Simulation summary

HSE06 on r2SCAN geometries gives an interstitial Mg solute atom in hydrogen-containing amorphous silicon nitride (SiN:H, 20% H) (net charge 0, mean of the cells) (remark: not checked against measurements; the glass is a bond-switching model; the guest binds to a flaw of the glass in some cells; a lower path may be missing) a barrier for 10 Å migration out of its deepest site of 3.00 eV.